Computed values

- PtCuAg2 (space group P4mm): r2SCAN meta-GGA elastic modulus c11 215 GPa, elastic modulus c12 92.0 GPa, elastic modulus c13 131 GPa, elastic modulus c33 161 GPa, elastic modulus c44 65.3 GPa, elastic modulus c66 40.1 GPa
- Sr4Rh (space group Cmce): r²SCAN+rVV10 elastic modulus c11 37.6 GPa, elastic modulus c12 8.0 GPa, elastic modulus c13 11.2 GPa, elastic modulus c22 29.5 GPa, elastic modulus c23 6.3 GPa, elastic modulus c33 32.1 GPa
- Ti2Rh2Zn3 (space group C2/m): r2SCAN meta-GGA elastic modulus c11 222 GPa, elastic modulus c12 106 GPa, elastic modulus c13 86.6 GPa, elastic modulus c22 283 GPa, elastic modulus c23 71.8 GPa, elastic modulus c33 221 GPa
- YMn3Ni2 (space group Cmmm): r2SCAN meta-GGA elastic modulus c11 151 GPa, elastic modulus c12 54.5 GPa, elastic modulus c13 67.4 GPa, elastic modulus c22 155 GPa, elastic modulus c23 66.0 GPa, elastic modulus c33 207 GPa
- KPrGeSe4 (space group P21): r²SCAN+rVV10 elastic modulus c44 9.8 GPa, elastic modulus c55 13.7 GPa, elastic modulus c66 13.4 GPa, elastic modulus c15 -8.3 GPa, elastic modulus c25 0.7 GPa, elastic modulus c35 2.0 GPa
- Sr6Pd5O15 (space group C2): r2SCAN meta-GGA elastic modulus c46 8.4 GPa
- SrLaMnN4 (space group P21/m): r2SCAN meta-GGA elastic modulus c44 32.8 GPa, elastic modulus c55 33.6 GPa, elastic modulus c66 29.9 GPa, elastic modulus c15 -29.4 GPa, elastic modulus c25 -3.2 GPa, elastic modulus c35 -23.1 GPa
- HoPd2Ge (space group Pnma): r2SCAN meta-GGA elastic modulus c11 179 GPa, elastic modulus c12 106 GPa, elastic modulus c13 105 GPa, elastic modulus c22 222 GPa, elastic modulus c23 93.4 GPa, elastic modulus c33 174 GPa
- HgZnS2 (space group R3m): r2SCAN meta-GGA elastic modulus c11 95.0 GPa, elastic modulus c12 47.0 GPa, elastic modulus c13 47.9 GPa, elastic modulus c33 123 GPa, elastic modulus c44 19.8 GPa, elastic modulus c14 -8.8 GPa
- Y4SiPSe2 (space group P2/m): r2SCAN meta-GGA elastic modulus c11 148 GPa, elastic modulus c12 39.8 GPa, elastic modulus c13 50.2 GPa, elastic modulus c22 148 GPa, elastic modulus c23 50.8 GPa, elastic modulus c33 131 GPa
- V4O7F5 (space group P1): r²SCAN+U elastic modulus c44 37.9 GPa, elastic modulus c55 59.0 GPa, elastic modulus c66 34.5 GPa, elastic modulus c14 20.5 GPa, elastic modulus c15 -2.1 GPa, elastic modulus c16 0.3 GPa
- Sc4COS2 (space group P2/m): r2SCAN meta-GGA elastic modulus c46 10.2 GPa
- SrCa7Mn5Ti3O23 (space group P1): r²SCAN+U elastic modulus c44 88.6 GPa, elastic modulus c55 70.1 GPa, elastic modulus c66 113 GPa, elastic modulus c14 -3.2 GPa, elastic modulus c15 -0.7 GPa, elastic modulus c16 -2.1 GPa
- Ni3Ir (space group C2/m): r2SCAN meta-GGA elastic modulus c44 157 GPa, elastic modulus c55 110 GPa, elastic modulus c66 96.6 GPa, elastic modulus c15 12.6 GPa, elastic modulus c25 19.5 GPa, elastic modulus c35 -53.4 GPa
- Fe3Al8 (space group C2/c): r2SCAN meta-GGA elastic modulus c44 98.2 GPa, elastic modulus c55 77.6 GPa, elastic modulus c66 93.7 GPa, elastic modulus c15 -0.5 GPa, elastic modulus c25 1.5 GPa, elastic modulus c35 0.5 GPa
- Sr2ZnNi2(PO4)4 (space group P1): r²SCAN+U elastic modulus c11 130 GPa, elastic modulus c12 53.5 GPa, elastic modulus c13 44.1 GPa, elastic modulus c22 107 GPa, elastic modulus c23 56.9 GPa, elastic modulus c33 121 GPa